Simulation summary

HfW2C3 (P-3m1) (on the lattice of HfNb2C3) was studied in PBEsol, where its N(E) within ~0.2 eV of EF equals 0.471 states/eV per atom, its isotropically averaged Drude plasma energy equals 5.503 eV, its ħω_p,ab equals 5.513 eV, its unscreened plasma frequency along c equals 5.482 eV, its mean ρ0 × λ over crystal directions equals 9.066 10⁻¹⁶ Ω m² and its in-plane ρ0 × λ (⊥ c) equals 8.881 10⁻¹⁶ Ω m². Within PBEsol, tetragonal strontium nickel silicide (SrNiSi) (P4/nmm) is found to have a N(E) within ~0.2 eV of EF of 0.623 states/eV per atom, an arithmetic mean of the Voigt and Reuss shear moduli of 23.44 GPa, a modulus of elasticity (Hill average) of 56.02 GPa, a single-crystal elastic constant C11 of 103.5 GPa, a single-crystal elastic constant C12 of 3.46 GPa and a single-crystal elastic constant C13 of 18.34 GPa. GaAl2BSb4 (P3m1) was studied in r2SCAN, where its N(E) within ~0.2 eV of EF equals 0.030 states/eV per atom. monoclinic Ti4PAsBiSb (P2/m) was studied in rev-vdW-DF2, where its N(E) within ~0.2 eV of EF equals 0.686 states/eV per atom. IrPt4 (I4/m) (+1% uniaxial strain along [110]) was studied in PBEsol, where its N(E) within ~0.2 eV of EF equals 1.536 states/eV per atom, its strain energy Es equals 1.152 meV/atom and its σ (uniaxial, tension positive) equals 2.396 GPa. Within mBEEF, Au3Pd2 (I4/mmm) (remark: doubtful) is found to have a N(E) within ~0.2 eV of EF of 0.467 states/eV per atom. Within mBEEF, tetragonal lanthanum manganese silicide (LaMnSi3) (I4mm) is found to have a N(E) within ~0.2 eV of EF of 0.600 states/eV per atom. Tl2At3 (I41/amd) was studied in r2SCAN (remark: doubtful: the k-mesh, or the interpolation on it, may be too coarse), where its N(E) within ~0.2 eV of EF equals 0.121 states/eV per atom. Fe2Co3Sn (P-3m1) (on the lattice of Fe2Co3Ge) was studied in PBEsol, where its N(E) within ~0.2 eV of EF equals 1.100 states/eV per atom, its spin polarization ratio near the Fermi energy equals -66.75 % and its maximum atom-resolved spin moment equals 2.676 Bohr magnetons. monoclinic vanadium phosphide (VP2) (C2/m) (+0.8% strain applied along the [001] axis) was studied in r2SCAN+D3(BJ), where its N(E) within ~0.2 eV of EF equals 0.142 states/eV per atom, its strain energy Es equals 0.929 meV/atom and its σ (uniaxial, tension positive) equals 2.691 GPa. Within PBEsol, orthorhombic intermetallic Ta2ZnAl (Amm2) (+3% equibiaxial strain in (001)) is found to have a N(E) within ~0.2 eV of EF of 0.488 states/eV per atom, an average vF of 3.780 10⁵ m/s, a strain energy Es of 29.01 meV/atom and an average in-plane normal stress (+ tensile, − compressive) of 9.339 GPa. Within LAK, hexagonal vanadium selenide (VSe) (P-6m2) is found to have a N(E) within ~0.2 eV of EF of 0.888 states/eV per atom and an average vF of 2.961 10⁵ m/s. Within LDA, trigonal CrHfSi2C4 (P3m1) (lattice parameters set to HfMoSi2C4 values) is found to have a N(E) within ~0.2 eV of EF of 0.238 states/eV per atom, a spin polarization ratio near the Fermi energy of 1.38 % and a maximum atom-resolved spin moment of 1.780 Bohr magnetons. BaCa2LaAu (P4/mmm) was studied in HSE06, where its N(E) within ~0.2 eV of EF equals 0.839 states/eV per atom. orthorhombic strontium copper oxide (SrCuO2) (Cmcm) (at 2.5 GPa) was studied in mTASK, where its N(E) within ~0.2 eV of EF equals 0.155 states/eV per atom. cubic intermetallic Sc7In (Fm-3m) was studied in rSCAN, where its N(E) within ~0.2 eV of EF equals 1.121 states/eV per atom. Within PBEsol, Sr2TiGaN (P4/mmm) is found to have a N(E) within ~0.2 eV of EF of 0.723 states/eV per atom, a spin polarization ratio near the Fermi energy of 56.06 %, an arithmetic mean of the Voigt and Reuss shear moduli of 39.45 GPa, a modulus of elasticity (Hill average) of 96.27 GPa, a single-crystal elastic constant C11 of 105.6 GPa and a single-crystal elastic constant C12 of 3.89 GPa. tetragonal platinum palladium silicide (PtPd2Si2) (P4/mbm) was studied in r2SCAN, where its N(E) within ~0.2 eV of EF equals 0.167 states/eV per atom. L12 Rh3Zr was studied in WC, where its N(E) within ~0.2 eV of EF equals 0.883 states/eV per atom and its average vF equals 4.384 10⁵ m/s. Within r2SCAN, hexagonal zirconium nitride (ZrN) (P-62m) (+1.2% equibiaxial strain in (0001)) is found to have a N(E) within ~0.2 eV of EF of 0.657 states/eV per atom, a strain energy Es of 5.402 meV/atom and an average in-plane normal stress (+ tensile, − compressive) of 5.398 GPa. tetragonal intermetallic CrPt5 (P4/mmm) was studied in r2SCAN+rVV10, where its N(E) within ~0.2 eV of EF equals 1.165 states/eV per atom, its spin polarization ratio near the Fermi energy equals 35.55 % and its maximum atom-resolved spin moment equals 2.933 Bohr magnetons. Within r2SCAN+D3(BJ), trigonal SnPtTe3S (P3m1) (uniaxial ε_[11-20] = +1%, ε⊥ = 0) is found to have a N(E) within ~0.2 eV of EF of 0.342 states/eV per atom, a strain energy Es of 0.815 meV/atom and a σ (uniaxial, tension positive) of 1.068 GPa. orthorhombic calcium nickel silicide (CaNi2Si) (Pmmn) was studied in r2SCAN, where its N(E) within ~0.2 eV of EF equals 0.399 states/eV per atom. Within r2SCAN, rhombohedral intermetallic LaNiCuGa (R3m) is found to have a N(E) within ~0.2 eV of EF of 0.662 states/eV per atom and an average vF of 4.119 10⁵ m/s.